Computed values

r2SCAN on HSE06 geometries gives a Sc–Mg defect pair (Sc_Hf–Mg_Hf) in monoclinic HfO2 (charge 0, spin 1/2, about C1 symmetry, nucleus: Mg with 7 O at 2.00 to 2.44 Å, part of the defect, 2.44 Å from the atom with the most spin) a net spin on the atom (in its Voronoi cell) of 0.002 electrons.
PBEsol on HSE06 geometries predicts that a N–F defect pair (N_O–F_O) in cubic Y2O3 (Ia-3) (charge -1, spin 1/2, about C1 symmetry, nucleus: Y with 5 O at 2.23 to 2.36 Å and 1 F at 2.32 Å, with the most spin) (remark: this charge is never the stable one) has a net spin on the atom (in its Voronoi cell) of 0.131 electrons.
DD-PBE0 on HSE06 geometries gives a Bi–Au defect pair (Bi_Si–Au_Si) in Si-I (charge +1, spin 3/2, about C3v symmetry, nucleus: Si with 4 Si at 2.35 to 2.36 Å, 5.69 Å from the atom with the most spin, mean of 3 alike) (remark: the ground state is unsure) a net spin on the atom (in its Voronoi cell) of 0.039 electrons.
r2SCAN on HSE06 geometries gives a Nb–La defect pair (Nb_Zr–La_Zr) in monoclinic ZrO2 (charge -1, spin 1/2, about C1 symmetry, nucleus: Nb with 7 O at 1.98 to 2.29 Å, part of the defect and with the most spin) a net spin on the atom (in its Voronoi cell) of 0.714 electrons.
HSE06 hybrid DFT predicts that vanadium replacing Si paired with B replacing C in 4H-SiC (4H polytype, charge -1, spin 1/2, on the quasi-cubic site of C and the quasi-cubic site of Si, about Cs symmetry, nucleus: Si with 4 C at 1.85 to 1.89 Å, 3.1 Å from the atom with the most spin, mean of 2 alike) (remark: a mean over unlike nuclei or directions; sensitive to the k-mesh) has a net spin on the atom (in its Voronoi cell) of 0.008 electrons, a net s spin on the atom (in its PAW sphere) of 0.003 electrons and a net p spin on the atom (in its PAW sphere) of 0.004 electrons.
PBEsol on HSE06 geometries gives a Li–Ga defect pair (Li_i–Ga_Si) in α-quartz SiO2 (charge -1, spin 1/2, about C1 symmetry, nucleus: Si with 4 O at 1.58 to 1.64 Å, 3.39 Å from the atom with the most spin) (remark: this charge is never the stable one) a net spin on the atom (in its Voronoi cell) of 0.004 electrons.
r2SCAN on HSE06 geometries predicts that Cd on Si's site in zinc-blende SiGe (F-43m) (an ordered alloy, charge -1, spin 1/2, about Cs symmetry, nucleus: Si with 4 Ge at 2.40 Å, 5.95 Å from the atom with the most spin, mean of 2 alike) (remark: sensitive to the k-mesh) has a net spin on the atom (in its Voronoi cell) of 0.016 electrons.